DFT results

PBEsol predicts that Li3GaIn2O6 in C2/m, #12 (remark: doubtful) has a harmonic mean of the directional hole effective masses of 1.415 m_e.
PBE predicts that PbFCl-type CaFCl (remark: doubtful) has a harmonic mean of the directional hole effective masses of 6.983 m_e.
GLLB-SC gives a freestanding sheet of Sb3Ga3Se6TeS2 a harmonic mean of the directional hole effective masses of 0.398 m_e.
PBE+D3(BJ) predicts that a freestanding sheet of In2SeS in R3m, #160 (1 layer thick) has a harmonic mean of the directional hole effective masses of 3.999 m_e.
PBEsol gives Li4TaNb3O12 in R3, #146 a harmonic mean of the directional hole effective masses of 2.143 m_e and an enthalpy of mixing ΔH_mix from the R3c end members LiNbO3 and LiTaO3 of 1.276 meV atom⁻¹.
GLLB-SC predicts that a freestanding sheet of 4H-GaSe (1 layer thick) has a harmonic mean of the directional hole effective masses of 3.032 m_e.
mBJ predicts that PbCaZrTiO6 in I-4, #82 has a harmonic mean of the directional hole effective masses of 1.211 m_e.
LDA predicts that a freestanding sheet of Cd3Br4Cl2 in P-1, #2 (1 layer thick) (remark: doubtful) has a harmonic mean of the directional hole effective masses of 1.421 m_e.
WC gives Cs2BrCl in Fm-3m, #225 a harmonic mean of the directional hole effective masses of 1.149 m_e.
GLLB-SC gives a sheet of WMoSe4 in Pmmn (4 layers) a harmonic mean of the directional hole effective masses of 0.875 m_e.
LDA predicts that K2Mg2SbAs in Imma, #74 (remark: doubtful) has a harmonic mean of the directional hole effective masses of 0.558 m_e.
PBEsol gives In2Ga3P5 in R3m a harmonic mean of the directional hole effective masses of 0.203 m_e, an arithmetic mean of the Voigt and Reuss shear moduli of 41.82 GPa, a Hill Young's modulus EH of 105.9 GPa, a C11 of 136.4 GPa and a C12 of 45.92 GPa.
LDA predicts that AlInGa4As6 in Cm, #8 has a harmonic mean of the directional hole effective masses of 0.081 m_e and a highest Gamma-point phonon wavenumber of the calculated cell of 356.4 cm⁻¹.
PBEsol gives K4NaCuSb2 in R-3m (remark: doubtful) a harmonic mean of the directional hole effective masses of 1.134 m_e.
PBE+D3(BJ) gives a freestanding sheet of GeAsSe in Pnna, #52 (N = 2 layers) a harmonic mean of the directional hole effective masses of 1.081 m_e.
PBE gives Tl3AsSe2S in Cm, #8 a harmonic mean of the directional hole effective masses of 0.461 m_e, a highest Gamma-point phonon wavenumber of the calculated cell of 325.9 cm⁻¹ and an enthalpy of mixing ΔH_mix from the R3m end members Tl3AsS3 and Tl3AsSe3 of 0.458 meV atom⁻¹.